| compound | system | theory | remark | thermodynamic threshold (T = 0 K) [eV] |
|---|---|---|---|---|
| gas-phase electron-impact dissociative ionization (SiCl3)2O + e⁻ → SiCl3OSiCl2⁺ (rearranged) + Cl + 2e⁻ | parent molecule: hexachlorodisiloxane | ωB97M-V//ωB97X-D3(BJ) | not checked against measurements | 11.92 |
| process AsO2(OH)(g) + e⁻ → AsO(OH)(g) + O⁺(g) + 2e⁻ | - | ωB97M-V//ωB97X-D3(BJ) | not checked against measurements | 16.50 |
| electron-impact cracking of SiCl3(OH) gas to SiCl2(OH)⁺ + Cl + 2e⁻ | - | ωB97M-V//ωB97X-D3(BJ) | not checked against measurements | 12.26 |
| electron-attachment-induced dissociation of gaseous FeS into S⁻ and a neutral iron atom | - | PBE0-D3(BJ)//ωB97X-D3(BJ) | not checked against measurements | 1.31 |
| gas-phase ion-pair formation e⁻ + Ge(CH2tBu)Cl3 → GeCl3⁻ + CH2tBu⁺ (rearranged) + e⁻ | - | PBE0-D3(BJ)//ωB97X-D3(BJ) | not checked against measurements | 5.84 |
| gas-phase dissociative electron attachment e⁻ + InH3(SMe2) → InH3⁻ + Me2S | - | r2SCAN-D4//ωB97X-D3(BJ) | not checked against measurements | 0.04 |
| the gas-phase dissociative electron attachment e⁻ + GaCl3(NHMe2) → GaCl2(NHMe2)⁻ + Cl | - | B2GP-PLYP-D3(BJ)//ωB97X-D3(BJ) | not checked against measurements | 2.35 |
| the gas-phase ion-pair formation e⁻ + CHFCl → CFCl⁺ + H⁻ + e⁻ | - | B2GP-PLYP-D3(BJ)//ωB97X-D3(BJ) | not checked against measurements | 12.75 |
| the gas-phase dissociative electron attachment e⁻ + HfCl4(NH3) → HfCl4⁻ + NH3 | - | PBE0-D3(BJ)//ωB97X-D3(BJ) | not checked against measurements | -0.17 |
| gas-phase dissociative ionization e⁻ + CuCp(NMe3) → CuCp + NMe3⁺ + 2 e⁻ | - | B2GP-PLYP-D3(BJ)//ωB97X-D3(BJ) | not checked against measurements | 9.37 |
| loss of Cl⁻ from HfOCl on gas-phase electron attachment to leave neutral HfO | - | r2SCAN-D4//ωB97X-D3(BJ) | not checked against measurements | 1.20 |
| electron-attachment-induced fragmentation of vapor-phase MoF5Cl into MoF4Cl⁻ and neutral F | - | PBE0-D3(BJ)//ωB97X-D3(BJ) | not checked against measurements | -0.20 |
| gas-phase dissociative ionization e⁻ + MoCl5(NHMe2) → MoCl4(NHMe2) + Cl⁺ + 2 e⁻ | - | r2SCAN-D4//ωB97X-D3(BJ) | not checked against measurements | 15.08 |
| gas-phase dissociative electron attachment e⁻ + Ta(OMe)5 → Ta(OMe)4 + OCH3⁻ | - | ωB97M-V//ωB97X-D3(BJ) | not checked against measurements | 2.93 |
| gas-phase dissociative electron attachment e⁻ + Co(CO)2(NO)(CNMe) → Co(CO)2(CNMe)⁻ + NO | CNMe: methyl isocyanide | PBE0-D3(BJ)//ωB97X-D3(BJ) | not checked against measurements; the double hybrid and the other functionals disagree | 0.78 |
| loss of F⁻ from GeFI2 on gas-phase electron attachment to leave neutral GeI2 | - | ωB97M-V//ωB97X-D3(BJ) | not checked against measurements | 0.09 |